Computed values

formula	symmetry	method	calculated band-gap energy [eV]	lab value
tetragonal SiO2	I4_1/amd	SCAN	7.16	SiO2 (amorphous, fused silica): band gap 9.0 eV (298 K)